Q: What does harmonic transition-state theory on RPBE//rev-vdW-DF2 give for the Langmuir–Hinshelwood step MoF₅* + H* → MoF₄* + HF* on the (110) surface of Mo precovered with 10.7 H per nm² (surface cell area 1.12 nm²) (remark: an adsorbed state may be short-lived; only an estimate, as no saddle converged; may be too fast, as any rise to the separated fragments isn't counted)?
A: The log10 of the forward rate constant in s⁻¹ at 200 °C, per site at unit coverages is -3.1, the log10 of the forward rate constant in s⁻¹ at 300 °C, per site at unit coverages is -0.1 and the log10 of the forward rate constant in s⁻¹ at 400 °C, per site at unit coverages is 2.1.

Q: What does harmonic transition-state theory on r²SCAN+rVV10//rev-vdW-DF2 give for the reaction Rh(C2H4)2(acac)* → Rh(CH3C(O)CHC(CH2)O)(C2H4)2* + H* on Rh(111) precovered with 5.1 C2H5 per nm² (1.57 nm² cell, acac: acetylacetonate) (remark: the same calculation in rev-vdW-DF2 missed its lab check on clean surfaces' barriers; the barrier may be too high, as the path starts above the reactants' lowest state; the slab's lower magnetic state isn't used; may be too fast, as any rise to the separated fragments isn't counted)?
A: The log10(kf/s⁻¹) at 200 °C is -0.4, the log10(kf/s⁻¹) at 300 °C is 1.7, the log10(kf/s⁻¹) at 400 °C is 3.3 and the log10 γ (reaction probability per gas-phase collision with the surface, no blocking by the layer, 300 °C) is -9.6.

Task: estimate the harmonic transition-state theory on optB88-vdW//rev-vdW-DF2 result for the surface reaction WOCl₄* → WCl₄* + O* on silicon-terminated tetragonal WSi₂(112) precovered with 3.2 N(CH₃)₂/nm² (surface cell area 1.24 nm²) (remark: the same calculation in rev-vdW-DF2 missed its lab check on clean surfaces' barriers; the barrier may be far too high, as the path may not begin at the reactant's lowest pose; the surface itself rearranges; the path may rise further; only an estimate, as no saddle converged; may be too fast, as any rise to the separated fragments isn't counted).
Answer: log10(kf/s⁻¹) at 200 °C -2.1, log10(kf/s⁻¹) at 300 °C 0.5 and log10(kf/s⁻¹) at 400 °C 2.4

Q: What does harmonic transition-state theory on RPBE//rev-vdW-DF2 give for the reaction Ru(cymene)(tmm)* → Ru(cyclo[C(C(CH3)2)CHCHC(CH3)CHCH])(tmm)* + H* on Ru(0001) precovered with 5.0 O per nm² (1.59 nm² cell, cymene: p-cymene, tmm: trimethylenemethane) (remark: may be too fast, as any rise to the separated fragments isn't counted; the reactant is unbound in this method, so this means little)?
A: The log10(kf/s⁻¹) at 200 °C is 6.1, the log10(kf/s⁻¹) at 300 °C is 7.4 and the log10(kf/s⁻¹) at 400 °C is 8.3.

Task: estimate the harmonic transition-state theory on optB88-vdW//rev-vdW-DF2 result for the reaction IrO(chd)* → Ir(chd)* + O* on Ir(100) (chd: 1,3-cyclohexadiene) (remark: the same calculation in rev-vdW-DF2 missed its lab check on barriers).
Answer: log10(kf/s⁻¹) at 200 °C 6.8, log10(kf/s⁻¹) at 300 °C 7.8, log10(kf/s⁻¹) at 400 °C 8.6 and log10 of the reverse rate constant in s⁻¹ at 300 °C, per site at unit coverages 5.0

Task: estimate the harmonic transition-state theory on optB88-vdW//rev-vdW-DF2 result for Ni(CH₂CHCH₂)(CH₂CHCH)(ads) → Ni(CH₂CHCH₂)(ads) + CH₂CHCH(ads) on NiSi(010) (Ni–Si termination, axis order b < a < c) (remark: the same calculation in rev-vdW-DF2 missed its lab check on barriers).
Answer: log10(kf/s⁻¹) at 200 °C 6.2, log10(kf/s⁻¹) at 300 °C 7.4, log10(kf/s⁻¹) at 400 °C 8.3 and log10 of the reverse rate constant in s⁻¹ at 300 °C, per site at unit coverages 0.9

Task: estimate the harmonic transition-state theory on rev-vdW-DF2 result for the reaction Ru(tmm)(CO)3* → Ru(CH2C(CH)CH2)(CO)3* + H* on Al/Ru-terminated RuAl(110) (tmm: trimethylenemethane) (remark: this method missed its lab check on barriers; a pose with a barely broken bond is lower).
Answer: log10(kf/s⁻¹) at 200 °C 10.9, log10(kf/s⁻¹) at 300 °C 11.3 and log10(kf/s⁻¹) at 400 °C 11.5

Q: What does harmonic transition-state theory on r²SCAN+rVV10//rev-vdW-DF2 give for the reaction Ni(EtCp)2* → Ni(EtCp)* + (EtCp)* on Al-terminated NiAl(100) (remark: the same calculation in rev-vdW-DF2 missed its lab check on barriers; DFT didn't follow the whole path)?
A: The log10(kf/s⁻¹) at 200 °C is 13.0, the log10(kf/s⁻¹) at 300 °C is 13.1, the log10(kf/s⁻¹) at 400 °C is 13.1, the log10 of the reverse rate constant in s⁻¹ at 300 °C, per site at unit coverages is -20.0 and the log10 of the reactive sticking probability at 300 °C is 0.0.

Task: estimate the harmonic transition-state theory on rev-vdW-DF2 result for the reaction Cu(cyclo[CH2CH2CHCHCH2CHCHCH])(hfac)* → Cu(hfac)* + cyclo[CH2CH2CHCHCH2CHCHCH]* on Al/Cu-terminated η2-CuAl(001) (axes b < c < a) (hfac: hexafluoroacetylacetonate) (remark: this method missed its lab check on barriers; close to its periodic image, so may depend on the cell's size; no saddle, and the path may rise further).
Answer: log10(kf/s⁻¹) at 200 °C 10.4, log10(kf/s⁻¹) at 300 °C 10.8 and log10(kf/s⁻¹) at 400 °C 11.0

Q: What does harmonic transition-state theory on r²SCAN+rVV10//rev-vdW-DF2 give for the reaction H2* + I* → HI* + H* on Sc/Si-terminated ScSi(010) (axes c < a < b) (remark: the same calculation in rev-vdW-DF2 missed its lab check on barriers)?
A: The log10 of the forward rate constant in s⁻¹ at 200 °C, per site at unit coverages is -9.5, the log10 of the forward rate constant in s⁻¹ at 300 °C, per site at unit coverages is -5.9, the log10 of the forward rate constant in s⁻¹ at 400 °C, per site at unit coverages is -3.4 and the log10 of the reverse rate constant in s⁻¹ at 300 °C, per site at unit coverages is 12.2.

Q: What does harmonic transition-state theory on r²SCAN+rVV10//rev-vdW-DF2 give for splitting of CH₃N(CH)CH₂* into co-products CH₃NCH₂* and CH* on the (111) face of platinum (remark: the same calculation in rev-vdW-DF2 missed its lab check on barriers)?
A: The log10(kf/s⁻¹) at 200 °C is 0.4, the log10(kf/s⁻¹) at 300 °C is 2.6, the log10(kf/s⁻¹) at 400 °C is 4.1 and the log10 of the reverse rate constant in s⁻¹ at 300 °C, per site at unit coverages is -0.4.

Q: What does harmonic transition-state theory on RPBE//rev-vdW-DF2 give for the reaction ZrBr4* + H* → ZrBr3* + HBr* on Si-terminated ZrSi2(021) (axes c < a < b) (remark: the path's real top is probably higher; only an estimate, as no saddle converged)?
A: The log10 of the forward rate constant in s⁻¹ at 200 °C, per site at unit coverages is -4.8, the log10 of the forward rate constant in s⁻¹ at 300 °C, per site at unit coverages is -1.6, the log10 of the forward rate constant in s⁻¹ at 400 °C, per site at unit coverages is 0.7 and the log10 of the reverse rate constant in s⁻¹ at 300 °C, per site at unit coverages is 7.6.

Task: estimate the harmonic transition-state theory on r²SCAN+rVV10//rev-vdW-DF2 result for the reaction Al(dmap)Cl* → AlCl* + dmap* on Al/Cu-terminated θ-CuAl2(101) (dmap: 1-dimethylamino-2-propoxide) (remark: the same calculation in rev-vdW-DF2 missed its lab check on barriers).
Answer: log10(kf/s⁻¹) at 200 °C -2.4, log10(kf/s⁻¹) at 300 °C 0.4, log10(kf/s⁻¹) at 400 °C 2.3 and log10 of the reverse rate constant in s⁻¹ at 300 °C, per site at unit coverages 6.8

Q: What does harmonic transition-state theory on r²SCAN+rVV10//rev-vdW-DF2 give for the surface reaction SiH₄_ad → SiH₃_ad + H_ad on Si-terminated TaSi₂(10-12) in the presence of 9.2 coadsorbed Cl per nm² (surface cell area 1.53 nm²) (remark: the same calculation in rev-vdW-DF2 missed its lab check on clean surfaces' barriers; the surface itself rearranges; an adsorbed state may be short-lived; the layer has a lower arrangement that the search missed; the layer rearranges into a higher form than its reference, and a lower one may exist; may include a further rebuilding of the surface; the layer is metastable)?
A: The log10(kf/s⁻¹) at 200 °C is 0.5, the log10(kf/s⁻¹) at 300 °C is 2.0 and the log10(kf/s⁻¹) at 400 °C is 3.1.

Q: What does harmonic transition-state theory on optB88-vdW//rev-vdW-DF2 give for CH₂CH(ads) → C₂H₂(ads) + H(ads) on Al-terminated D023-ZrAl₃(110) (remark: the same calculation in rev-vdW-DF2 missed its lab check on barriers)?
A: The log10(kf/s⁻¹) at 200 °C is 4.7, the log10(kf/s⁻¹) at 300 °C is 6.1, the log10(kf/s⁻¹) at 400 °C is 7.0 and the log10 of the reverse rate constant in s⁻¹ at 300 °C, per site at unit coverages is 4.2.

Q: What does harmonic transition-state theory on rev-vdW-DF2 give for Co(CO)(NO)(ads) → Co(CO)(ads) + NO(ads) on mixed-terminated (Al/Co) CoAl(110) (remark: this method missed its lab check on barriers; a ligand is bound by another atom than usual; the saddle has no imaginary mode on a rigid slab)?
A: The log10(kf/s⁻¹) at 200 °C is 7.1, the log10(kf/s⁻¹) at 300 °C is 8.1 and the log10(kf/s⁻¹) at 400 °C is 8.8.

Task: estimate the harmonic transition-state theory on rev-vdW-DF2 result for the surface reaction Hf(NH)I₃_ads → Hf(NH)I₂_ads + I_ads on HfN(100), Hf/N termination (remark: this method missed its lab check on barriers).
Answer: log10(kf/s⁻¹) at 200 °C 5.9, log10(kf/s⁻¹) at 300 °C 7.1, log10(kf/s⁻¹) at 400 °C 7.9 and log10 of the reverse rate constant in s⁻¹ at 300 °C, per site at unit coverages 11.3

Q: What does harmonic transition-state theory on optB88-vdW//rev-vdW-DF2 give for the step MoBr₂* + H* → MoBr* + HBr* on Mo₅Si₃(110) with Si termination (remark: the same calculation in rev-vdW-DF2 missed its lab check on barriers; no saddle, and the path may rise further)?
A: The log10 of the forward rate constant in s⁻¹ at 200 °C, per site at unit coverages is -11.5, the log10 of the forward rate constant in s⁻¹ at 300 °C, per site at unit coverages is -6.9, the log10 of the forward rate constant in s⁻¹ at 400 °C, per site at unit coverages is -3.6 and the log10 of the reverse rate constant in s⁻¹ at 300 °C, per site at unit coverages is 13.1.

Task: estimate the harmonic transition-state theory on rev-vdW-DF2 result for bond scission in Ta(CH₃O)₄* to give Ta(CH₃O)₃* and CH₃O* on Al-terminated Al₃Ta(110) with a pre-existing O adlayer of 10.8 atoms per nm² (surface cell area 1.4 nm²) (remark: this method missed its lab check on clean surfaces' barriers; the surface itself rearranges; the layer rearranges into a lower form than its reference; the layer has a lower arrangement that the search missed; the barrier may be too high, as the path starts above the reactants' lowest state; the saddle has no imaginary mode on a rigid slab; counts from the reactant's rearranged layer; the barrier may be too low, as DFT didn't follow the whole path).
Answer: log10(kf/s⁻¹) at 200 °C 0.0, log10(kf/s⁻¹) at 300 °C 2.4 and log10(kf/s⁻¹) at 400 °C 4.0

Task: estimate the harmonic transition-state theory on rev-vdW-DF2 result for MoI₄* → MoI₃* + I* on Si-terminated Mo₃Si(110) with 8.9 Si/nm² preadsorbed (surface cell area 1.35 nm²) (remark: this method missed its lab check on clean surfaces' barriers; may be too fast, as any rise to the separated fragments isn't counted).
Answer: log10(kf/s⁻¹) at 200 °C 10.9, log10(kf/s⁻¹) at 300 °C 11.2, log10(kf/s⁻¹) at 400 °C 11.3 and log10 of the reactive sticking probability at 300 °C 0.0

Task: estimate the harmonic transition-state theory on r²SCAN+rVV10//rev-vdW-DF2 result for the reaction Si2Cl6* → 2 SiCl3* on Si-terminated tetragonal MoSi2(112) precovered with 2.4 (CH3)3CN per nm² (surface cell area 1.65 nm²) (remark: the same calculation in rev-vdW-DF2 missed its lab check on clean surfaces' barriers; only an estimate, as no saddle converged; may be too fast, as any rise to the separated fragments isn't counted).
Answer: log10(kf/s⁻¹) at 200 °C -6.4, log10(kf/s⁻¹) at 300 °C -2.7, log10(kf/s⁻¹) at 400 °C -0.2 and log10 γ (reaction probability per gas-phase collision with the surface, no blocking by the layer, 300 °C) -15.5

Q: What does harmonic transition-state theory on optB88-vdW//rev-vdW-DF2 give for the reaction Ti(N(CH3)2)3* → Ti(N(CH3)2)2* + N(CH3)2* on Si/Ti-terminated Ti5Si3(0001) (remark: the same calculation in rev-vdW-DF2 missed its lab check on barriers; the program warned about an electronic state)?
A: The log10(kf/s⁻¹) at 200 °C is 9.6, the log10(kf/s⁻¹) at 300 °C is 10.3, the log10(kf/s⁻¹) at 400 °C is 10.8 and the log10 of the reverse rate constant in s⁻¹ at 300 °C, per site at unit coverages is 7.5.

Q: What does harmonic transition-state theory on rev-vdW-DF2 give for H transfer from adsorbed CHOH to the Si/Ti-terminated C54-TiSi₂(131) surface (unit cell with a < b < c) to give COH* and H* (remark: this method missed its lab check on barriers)?
A: The log10(kf/s⁻¹) at 200 °C is 5.0, the log10(kf/s⁻¹) at 300 °C is 6.4, the log10(kf/s⁻¹) at 400 °C is 7.4 and the log10 of the reverse rate constant in s⁻¹ at 300 °C, per site at unit coverages is 8.6.

Task: estimate the harmonic transition-state theory on optB88-vdW//rev-vdW-DF2 result for the reaction Rh(acac)3* → Rh(CH3C(O)CC(CH3)O)(acac)2* + H* on Al/Rh-terminated RhAl(110) (acac: acetylacetonate) (remark: the same calculation in rev-vdW-DF2 missed its lab check on barriers; the barrier may be far too high, as the path may not begin at the reactant's lowest pose).
Answer: log10(kf/s⁻¹) at 200 °C 1.3, log10(kf/s⁻¹) at 300 °C 3.5, log10(kf/s⁻¹) at 400 °C 5.0 and log10 of the reactive sticking probability at 300 °C -4.8